Simulation summary

crystal; symmetry; system; functional; isotropic surface stress f (tensile positive) [N/m]
(0001) shandite-type In2Ni3S2 surface; -; outermost layer a half-occupied layer of In, subsurface S; DFT-r2SCAN; 1.1
(100) NiErB4 surface; No. 55; outermost layer B, subsurface B, ErNiB, B, B, ErNiB, B, B, B and B; DFT-r2SCAN; 1.5